Simulation summary

Within DFT-PBE, SnGeSe2 in Pmn21 (Pm order with 100% unlike pairs) (remark: doubtful: it includes the strain energy of another functional's geometry) is found to have an energy relative to the Pmc21 order of 1.704 meV/atom.

Within PET-OMAD-S (machine-learned potential), PbS$_2$Sn in Pmn2$_1$ (remark: doubtful: it includes the strain energy of another functional's geometry) is found to have an energy relative to the Pmc21 order of 10.80 meV/atom.

Within LAK, ordered HgS$_{0.5}$Se$_{0.5}$ in Cc (remark: doubtful: it includes the strain energy of another functional's geometry) is found to have an energy relative to the Pmc21 order of 2.108 meV/atom.

PtNiSi2 in Pmn21 (Pm order with 100% unlike pairs) was studied in PET-OMat-S (machine-learned potential), where its energy relative to the Pmc21 order equals 12.67 meV/atom.

ordered CdS$_{0.5}$Se$_{0.5}$ in Cc was studied in DFT-PBEsol, where its energy relative to the Pmc21 order equals 2.535 meV/atom.

Within DFT-PBE, AsGaInP in Pm is found to have an energy relative to the Pmc21 order of 13.06 meV/atom.